RPBE//rev-vdW-DF2 run on reaction PhEt* → cyclo[C(CH2CH2)CHCHCHCHCH]* + H* on Ru(10-15), PhEt: ethylbenzene finished: forward activation barrier from the adsorbed reactant = 0.43 eV, apparent activation barrier, referenced to the gas-phase reactant = -0.32 eV
DD-RSH-CAM run on cristobalite-like GeSe2 (I-42d), Mo on Ge's site finished: full width at half maximum of the emission band at 300 K for hole capture at charge -1 = 0.39 eV
DFT-r2SCAN run on zinc-blende SiGe (F-43m), W on Si's site, an ordered alloy, net spin 2 μB at charge 0 and 1 μB at charge -1 (remark: the same atoms are lower as another defect; the spin is unsure; one charge would lose its carrier to a band; such values missed their lab check) finished: Franck–Condon energy E_FC in final charge state 0, from the ground-state geometry of initial charge state -1 = 0.04 eV, S_HR in charge state 0, from the geometry of charge state -1 = 1.8, ħΩ (charge 0, 0/-1 configuration coordinate) = 24 meV, Franck–Condon energy E_FC in final charge state -1, from the ground-state geometry of initial charge state 0 = 0.04 eV, S_HR in charge state -1, from the geometry of charge state 0 = 1.7, ħΩ (charge -1, 0/-1 configuration coordinate) = 24 meV
rev-vdW-DF2 run on the reaction SiH2N(C(CH3)(NCH3))(CH3)* → SiHN(C(CH3)(NCH3))(CH3)* + H* on Cu(111) (remark: this method missed its lab check) finished: forward activation barrier from the adsorbed reactant = 0.55 eV
B2GP-PLYP-D3(BJ)//ωB97X-D3(BJ) run on gas-phase dissociative ionization e⁻ + Mn(MeCp)(CO) → Mn(CO)⁺ + MeCp + 2 e⁻ (remark: not checked against measurements; spin-contaminated) finished: minimum energy thermochemically required for the reaction at 0 K = 9.41 eV
HISS run on dangling orbital on nitrogen bridging two Si atoms close to where nitrided SiO2 meets the (110) face of silicon, 0.3 Å into the amorphous SiO2 from interface 2, total charge +1, reaction: N-H + H in a bond of the channel → bare N + H2 (remark: one path at one site in one model; a route with other bond changes is lower; not checked against measurements) finished: forward reaction barrier = 2.68 eV
r2SCAN+rVV10 run on a free-standing (001) film of 6 cation layers cut from polar orthorhombic (Pca21) ZrO2, polar axis c, with 1 × (F⁻ added on the positive face and H⁺ added on the negative face) per 27 Å² cell (remark: not checked against measurements) finished: surface energy γ (mean of both faces, relative to the crystal and free HF at 0 K) = 1.32 J/m², excess energy over the bulk monoclinic (P21/c) polymorph and free HF molecules at 0 K = 401.5 meV per cation, parent-crystal ΔE vs. bulk monoclinic (P21/c) = 34.8 meV per cation
LAK on r2SCAN geometries run on amorphous Ga-Zn mixed oxide with a molar Ga-to-Zn ratio of 1:5, O atom (bonded to 4 Zn; 3.92 Å from the defect) at interstitial H (charge -1; as a hydroxyl; nearest metals Zn at 2.4 Å, Zn at 2.4 Å, Zn at 2.4 Å, Ga at 2.9 Å and Zn at 2.9 Å) (remark: such values missed their lab check; a learned potential made the glass; metals trap two of the electrons, and in HSE06 such forms are almost never as stable as charge +1) finished: ¹⁷O NMR quadrupolar coupling parameter C_Q = -1.85 MHz
r2SCAN+rVV10 run on perovskite-phase SrHfO3 with 2 interstitial hydrogen and 1 strontium vacancy for every 8 formula units, lowest arrangement found, stress-free, space group Pm (remark: not checked against measurements) finished: effective coordination number (ECN) of hafnium = 5.9, greatest distance of any Hf atom from its ideal site = 0.10 Å, greatest distance of any O atom from its ideal site = 0.58 Å, mean hydrogen–ligand distance = 0.969 Å, length of the shortest bond to any hydrogen atom = 0.969 Å, effective coordination number (ECN) of hydrogen = 1
DFT (LDA) run on wurtzite AlN co-doped with Ca (8.33% of cation sites) and Si (8.33% of cation sites), (0001) film at +1% biaxial strain, one quasi-random Al40Ca4Si4N48 cell, uniform polarization reversal through the layered hexagonal structure (remark: not checked against measurements) finished: polarization switching barrier = 348.9 meV per formula unit, ΔE(reversed − initial), same dopant site occupancy = 2.3 meV per formula unit, half of the polarisation reversal 2P_s along the c-axis = 128.8 μC/cm2
DFT-r2SCAN run on MoSi2 (I4/mmm, no. 139), C11b structure, in biaxial tension in (001), equal strains in the plane, free along its normal finished: dilatation (V − V_0)/V_0 at ε_biaxial = 12% = 21.6 %, dilatation (V − V_0)/V_0 at ε_biaxial = 14% = 25.0 %, dilatation (V − V_0)/V_0 at ε_biaxial = 16% = 28.4 %, dilatation (V − V_0)/V_0 at ε_biaxial = 18% = 31.7 %
RPBE ΔSCF on r2SCAN+rVV10 geometries run on clean C54-TiSi2(001) slab, surface Ti atom (bonded to 7 Si, and to O and C of the adsorbate; level with the adsorbate-free surface's top heavy atom; one of 2 alike) beside intact adsorbed W(CO)6, coverage 0.64 per nm² (remark: its lab check passed, but had no case like this; the thin slab distorts; the surface is metastable, as it has a lower form; its calibration, in a metal, may not carry over; at best metastable, as a reacted form is lower) finished: Ti 2p3/2 binding energy (referenced to the Fermi level, calibrated to one measured line) = 454.02 eV
HISS run on V_O defect in the interface region of a-Al2O3 on a-InGaZn4O7, 6.4 Å into the amorphous InGaZn4O7 from interface 1, total charge 0, reaction: the O vacancy + H2 → 2 H on its cations (remark: one path at one site in one model; not checked against measurements) finished: initial-state energy relative to the isolated neutral site and gas-phase H2 = 0.35 eV, E_TS relative to neutral site + H2(g) = 1.46 eV, final-state energy on the reaction path, measured from the unreacted neutral site and isolated H2 = 0.07 eV
rev-vdW-DF2//r2SCAN+rVV10 run on a-Ta2O5 with a surface OH coverage of 4.7 per nm², reaction O-H* + Mo(cht)(CO)3 → O-Mo(CO)3(cht·H)* (Mo(cht)(CO)3 = tricarbonyl(cycloheptatriene)molybdenum), 1.27 nm² cell (remark: r2SCAN+rVV10 missed its lab check on barriers; one patch of a glass that a learned potential made; the saddle may be that of another motion; the slab has a lower form) finished: ΔE‡ (from the adsorbed state) = 1.14 eV, ΔE‡ relative to the separated reactants = -0.08 eV
DFT-r2SCAN run on amorphous In-Ga-Zn oxide (In:Ga:Zn = 3:1:1), O atom (bonded to 2 In, 1 Ga and 1 Zn; to 2 In and 1 Zn without the defect; 3.42 Å from the defect) at interstitial H (charge -1; as a hydroxyl; nearest metals Zn at 2.5 Å, Ga at 2.5 Å, Zn at 2.5 Å, In at 2.6 Å and In at 2.8 Å) (remark: not checked against measurements; a learned potential made the glass; it may ionize in a larger cell; metals trap two of the electrons, and in HSE06 such forms are almost never as stable as charge +1; includes a lasting rearrangement of the glass; without the cell's charged background, about 0.2 eV higher per unit of positive charge; with the core hole its sign may differ) finished: ΔE_B(O 1s, initial state) with respect to the pristine-film O average = 0.30 eV, initial-state ΔBE(O 1s) vs. the same atom without the defect = 0.91 eV
DFT-PBEsol run on wurtzite AlN co-doped with Mg (8.33% of cation sites) and Ti (8.33% of cation sites), (0001) film at +1% biaxial strain, one quasi-random Al40Mg4Ti4N48 cell (remark: not checked against measurements) finished: unit-cell edge length a = 3.187 Å, c-axis lattice constant = 4.942 Å
LAK on r2SCAN geometries run on sulfur-doped InAs (F-43m) with a dopant concentration of 6.6×10²⁰ atoms/cm³ (3.7% of the arsenic replaced), periodic array of neutral dopants, at the undoped r2SCAN+rVV10 lattice, no spin-orbit coupling (remark: the same calculation in HSE06 missed its lab check) finished: calculated E_g(doped) − E_g(undoped), taken between host-like band edges = -0.068 eV
harmonic transition-state theory on rev-vdW-DF2 run on reaction Ir(hfac)* + O* → Ir* + CF3C(O)2CHC(CF3)O* on Ir(111), hfac: hexafluoroacetylacetonate (remark: this method missed its lab check on barriers; the saddle is only one stage's, and another may be higher; DFT didn't follow the whole path) finished: log10 of the forward rate coefficient in s⁻¹ per surface site at 200 °C, for unit coverages of the reactants = -10.8, log10 of the forward rate coefficient in s⁻¹ per surface site at 300 °C, for unit coverages of the reactants = -7.0, log10 of the forward rate coefficient in s⁻¹ per surface site at 400 °C, for unit coverages of the reactants = -4.4, log10 of the reverse rate constant in s⁻¹ at 300 °C, per site at unit coverages = 0.0
transition-state theory on ωB97M-V//r2SCAN+rVV10 run on dried amorphous SiO2, with strained, exposed Si and 1.4 free OH per nm², reaction O-H* + HfCl4 → O-HfCl3* + HCl at a full inhibitor layer of butanethiol (bound by BuSH → C4H9S* + H*; 0.7 per nm²), 1.45 nm² cell, gas at 10 Pa (remark: not checked against measurements; one patch of a glass that a learned potential made; the slab has a lower form; with estimated vibrations) finished: log10 of the net turnover frequency in s⁻¹ at 150 °C, neglecting competing reactions = 2.0, log10 of the net turnover frequency in s⁻¹ at 250 °C, neglecting competing reactions = 2.0, log10 of the net turnover frequency in s⁻¹ at 350 °C, neglecting competing reactions = 1.6
B3LYP-D4/C-PCM run on second transition state in the aqueous oxidation of the Si-Si bond of Si(AsH2)(SiH3)(OH)-SiH3 (a cluster model of silicon with arsenic) by HO2⁻, 3 further explicit waters, etchant at 1 mol/L, multistep oxidation; at this point: Si-O forms, Si-Si breaks, O-O breaks and H transfer finished: Si(central)–Si(leaving) bond length = 2.476 Å, absolute value of the imaginary frequency = 338 cm-1
transition-state theory on r2SCAN+rVV10 run on otherwise H-covered Si(001)-2×1, reaction SiCl3* + H* → SiCl2* + HCl(g) (elimination from an adsorbed fragment; the group's Cl leaves with the other site's H, and its Si atom bonds to that site) at the two atoms of one dimer (Si-SiCl3 and Si-H), 2.36 nm² cell (remark: not checked against measurements) finished: log10 of k in 1/s for the activated step at a temperature of 400 °C = -7.7, log10 of k in 1/s for the activated step at a temperature of 600 °C = -2.8, log10 of k in 1/s for the activated step at a temperature of 800 °C = 0.2, log10 of k in 1/s for the activated step at a temperature of 1000 °C = 2.3
DFT-r2SCAN run on amorphous In-Ga oxide (In:Ga = 3:1), In atom (with a share of the trapped electrons; neighbours O at 2.13, 2.21, 2.29 and 2.49 Å; nearest metal In at 2.88 Å; 2.21 Å from the defect) at an O vacancy (charge 0; the missing O was bonded to 3 In and 1 Ga; nearest metals In at 1.9 Å, In at 2.2 Å, In at 2.5 Å, Ga at 3.1 Å and Ga at 3.5 Å) (remark: a learned potential made the glass; it may ionize in a larger cell; includes a lasting rearrangement of the glass) finished: additional s electron count in the atom's sphere compared with its defect-free value = 0.16
r2SCAN ΔSCF on r2SCAN+rVV10 geometries run on bare, unpassivated (110) NiAl, surface Ni atom (bonded to 6 Al and 4 Ni, and to Sn of the adsorbate; 0.2 Å below the adsorbate-free surface's top heavy atom) beside intact adsorbed SnCl4, coverage 1.08 per nm² (remark: its lab check passed, but had no case like this; partly dissociated, with a bond stretched by over 18%; at best metastable, as a reacted form is lower) finished: Ni 2p3/2 binding energy (referenced to the Fermi level, calibrated to one measured line) = 853.05 eV, Ni 2p3/2 BE shift from the substrate signal = 0.18 eV, Ni 2p3/2 initial-state shift vs. the substrate line = 0.12 eV, Ni 2p3/2 core-level shift from the substrate line (final-state part only) = 0.06 eV
HSE06 on r2SCAN geometries run on amorphous Ga-Zn mixed oxide with a molar Ga-to-Zn ratio of 2:1, Ga atom (bonded to 4 O; 3.20 Å from the defect) at an O vacancy holding one H (charge +1; as H on metal; the missing O was bonded to 3 Ga; nearest metals Ga at 1.8 Å, Ga at 2.0 Å, Ga at 2.3 Å, Zn at 3.2 Å and Ga at 3.3 Å) (remark: such values missed their lab check; a learned potential made the glass) finished: ⁷¹Ga quadrupole coupling C_Q (eQV_zz/h) = 19.1 MHz